Relaxed structures from a DFT study of Na on Zn's site next to a vacancy of S in ZnS (F-43m)

They can include metastable forms, forms that only their symmetry keeps from distorting, and reference structures, such as a clean host or a free molecule. Many lattices were held, and may come from another functional. Learned potentials proposed many of the starting structures, and made any amorphous part.

A supercell with the defect (1 Na, 107 S and 107 Zn atoms, charge -1), relaxed in r2SCAN:
215
Lattice="0 16.1704 0 -16.1704 0 0 0 0 16.1704" pbc="T T T"
Zn -13.483 2.687 0.015
Zn -8.07 2.681 0.006
Zn -10.763 5.408 -0.002
Zn -5.396 5.39 0.007
Zn -13.49 8.1 0.006
Zn -8.072 8.099 0.008
Zn -2.686 8.083 0.009
Zn -10.78 10.775 0.007
Zn -5.364 10.806 0.006
Zn -0.011 10.821 0.01
Zn -8.087 13.485 0.009
Zn -5.349 16.16 0.01
Na -0.297 15.88 0.291
Zn -2.522 13.648 0.399
S -9.435 1.343 1.346
S -1.346 4.029 1.345
S -12.109 4.062 1.34
S -14.827 6.735 1.345
S -12.141 14.825 1.346
S -3.93 1.237 1.367
S -14.771 1.399 1.381
S -6.702 4.005 1.358
S -4.042 6.737 1.351
S -9.42 6.751 1.357
S -6.723 9.447 1.351
S -1.352 9.44 1.353
S -12.165 9.469 1.358
S -9.433 12.129 1.351
S -4.034 12.135 1.386
S -14.933 12.24 1.367
S -6.729 14.817 1.353
Zn -0.395 13.648 2.522
Zn -2.522 15.774 2.522
Zn -13.501 0.029 2.686
Zn -5.309 2.617 2.666
Zn -16.141 2.669 2.685
Zn -10.799 2.685 2.688
Zn -13.485 5.371 2.688
Zn -8.07 5.363 2.685
Zn -2.678 5.375 2.678
Zn -10.807 8.101 2.686
Zn -5.397 8.073 2.695
Zn -0.008 8.083 2.686
Zn -8.097 10.774 2.695
Zn -2.718 10.755 2.719
Zn -13.554 10.861 2.667
Zn -10.795 13.492 2.678
Zn -5.413 13.451 2.719
Zn -8.086 16.161 2.685
S -1.368 1.238 3.929
S -14.934 14.804 3.93
S -6.721 1.335 4.025
S -9.432 4.033 4.036
S -4.025 4.02 4.025
S -12.137 6.739 4.036
S -6.738 6.723 4.043
S -1.351 6.737 4.042
S -14.835 9.449 4.026
S -9.447 9.433 4.043
S -12.151 12.145 4.025
S -1.385 12.135 4.035
S -9.433 14.82 4.041
S -4.034 14.785 4.035
S -12.12 1.337 4.057
S -14.834 4.051 4.057
S -4.06 9.412 4.06
S -6.758 12.11 4.06
Zn -2.667 2.617 5.309
Zn -13.554 13.504 5.309
Zn -0.011 16.161 5.349
Zn -13.483 2.688 5.375
Zn -8.071 2.683 5.369
Zn -10.784 5.387 5.375
Zn -5.375 5.364 5.374
Zn -0.007 5.39 5.395
Zn -13.487 8.099 5.369
Zn -8.094 8.077 5.383
Zn -2.695 8.073 5.397
Zn -10.806 10.796 5.374
Zn -5.405 10.766 5.405
Zn -0.006 10.806 5.365
Zn -8.097 13.476 5.397
Zn -2.718 13.451 5.414
Zn -10.78 16.163 5.395
Zn -5.364 16.165 5.364
S -14.837 1.333 6.715
S -9.421 1.343 6.731
S -4.025 1.335 6.721
S -12.129 4.041 6.729
S -6.731 4.032 6.731
S -1.358 4.005 6.702
S -14.828 6.749 6.731
S -9.437 6.733 6.736
S -4.043 6.723 6.738
S -12.138 9.44 6.731
S -1.351 9.447 6.724
S -14.836 12.145 6.721
S -9.447 12.127 6.738
S -12.165 14.812 6.701
S -6.723 14.819 6.723
S -1.352 14.818 6.73
S -6.75 9.42 6.75
S -4.06 12.11 6.758
Zn -10.776 2.693 8.071
Zn -5.369 2.683 8.071
Zn -0.006 2.681 8.07
Zn -13.477 5.394 8.072
Zn -8.078 5.385 8.078
Zn -2.686 5.363 8.07
Zn -10.785 8.092 8.078
Zn -5.383 8.077 8.094
Zn -0.007 8.099 8.072
Zn -13.488 10.802 8.071
Zn -8.094 10.788 8.094
Zn -2.695 10.773 8.098
Zn -10.808 13.485 8.069
Zn -5.397 13.476 8.098
Zn -0.009 13.485 8.087
Zn -13.49 16.164 8.07
Zn -8.071 16.163 8.071
Zn -2.685 16.162 8.087
S -12.126 1.344 9.415
S -6.731 1.343 9.421
S -1.346 1.343 9.435
S -14.826 4.045 9.415
S -9.428 4.041 9.428
S -4.036 4.033 9.432
S -12.129 6.742 9.428
S -6.736 6.733 9.437
S -1.358 6.751 9.42
S -14.828 9.44 9.422
S -9.437 9.435 9.437
S -4.043 9.432 9.447
S -12.137 12.135 9.432
S -6.738 12.127 9.447
S -1.351 12.129 9.434
S -14.827 14.825 9.436
S -9.419 14.813 9.419
S -4.041 14.82 9.434
Zn -16.169 0.002 10.806
Zn -10.762 0.001 10.762
Zn -13.475 2.695 10.771
Zn -8.072 2.693 10.775
Zn -2.688 2.685 10.799
Zn -10.775 5.395 10.775
Zn -5.375 5.387 10.783
Zn 0.002 5.408 10.762
Zn -13.477 8.098 10.776
Zn -8.078 8.093 10.785
Zn -2.686 8.101 10.808
Zn -10.784 10.795 10.783
Zn -5.375 10.796 10.806
Zn -0.007 10.775 10.78
Zn -13.485 13.483 10.8
Zn -8.07 13.485 10.807
Zn -2.678 13.493 10.796
Zn -5.395 16.163 10.78
S -9.415 1.344 12.126
S -4.057 1.337 12.12
S -14.811 1.359 12.122
S -12.121 4.049 12.121
S -6.729 4.041 12.129
S -1.34 4.062 12.108
S -9.428 6.743 12.129
S -4.036 6.739 12.137
S -14.826 6.755 12.126
S -12.129 9.441 12.129
S -6.731 9.44 12.138
S -14.833 12.113 12.12
S -9.432 12.135 12.137
S -12.109 14.831 12.109
S -1.346 14.825 12.142
S -1.358 9.469 12.165
S -4.025 12.145 12.151
S -6.701 14.812 12.165
Zn -2.686 0.029 13.502
Zn -10.772 2.695 13.475
Zn -5.376 2.688 13.482
Zn -0.014 2.689 13.481
Zn -13.475 5.399 13.475
Zn -8.072 5.395 13.477
Zn -2.688 5.371 13.485
Zn -10.776 8.099 13.477
Zn -5.369 8.099 13.487
Zn -0.006 8.1 13.49
Zn -13.482 10.795 13.483
Zn -8.071 10.802 13.487
Zn -16.141 13.484 13.502
Zn -10.799 13.483 13.485
Zn -13.483 16.155 13.483
Zn -8.07 16.164 13.49
Zn -2.667 10.861 13.554
Zn -5.309 13.504 13.554
S -6.715 1.333 14.837
S -12.123 1.359 14.811
S -1.383 1.402 14.769
S -14.811 4.048 14.811
S -9.415 4.044 14.826
S -4.058 4.051 14.833
S -6.731 6.749 14.828
S -1.346 6.735 14.827
S -12.126 6.755 14.826
S -9.421 9.44 14.828
S -4.026 9.449 14.835
S -14.837 9.455 14.837
S -12.12 12.113 14.834
S -6.721 12.145 14.835
S -14.771 14.789 14.771
S -9.435 14.825 14.827
S -1.367 12.24 14.934
S -3.93 14.803 14.934
Zn -2.686 2.67 16.141
Zn -13.501 13.485 16.141
Zn -10.806 0.002 16.168
Zn -16.168 5.365 16.167
